Computed values

Hf4CoCuAs2 [Pm] by r2SCAN -> resistivity times mean free path along worst axis 64.0 ×10⁻¹⁶ Ω m²
hexagonal Au1 C2 S1 Ta4 [P$\bar{6}$m2, #187] by r2SCAN -> resistivity times mean free path along worst axis 39.9 ×10⁻¹⁶ Ω m²
hexagonal In3 Ir1 Si2 Y3 [P$\bar{6}$2m, #189] by r2SCAN -> resistivity times mean free path along worst axis 41.5 ×10⁻¹⁶ Ω m²
monoclinic Co1 Hf2 [C2/m, #12] by r2SCAN -> resistivity times mean free path along worst axis 27.4 ×10⁻¹⁶ Ω m²